When a Si dangling bond (backed by two O and one Si) with B in place of the Si near the interface of SiO2 on Si(111) (1.4 Å into the amorphous SiO2 from interface 1) is calculated with DFT (r2SCAN) (remark: one site in one model; not checked against measurements), the passivation reaction energy (negative if exothermic) exchanging atoms with α-rhombohedral B and Si (Fermi level at mid-gap of Si) is -0.60 eV. We ran hybrid DFT (HSE06) on a Si dangling bond (backed by three Si, a centre of the Pb family) with B in place of the Si near the interface of Si4O5N2 on Si(001) (0.9 Å into the Si from interface 1) (remark: one site in one model; not checked against measurements) and found that its passivation reaction energy (negative if exothermic) exchanging atoms with α-rhombohedral B and Si (Fermi level at mid-gap of Si) is 0.48 eV. We ran DFT (r2SCAN) on a Si dangling bond (backed by two C and one N) with B substituted for the Si, near the interface of nitrided SiO2 on 4H-SiC(11-20) (0.7 Å into the 4H-SiC from interface 2) (remark: one site in one model; not checked against measurements) and found that its passivation reaction energy (negative if exothermic) exchanging atoms with α-rhombohedral B and Si (Fermi level at mid-gap of 4H-SiC) is -0.13 eV.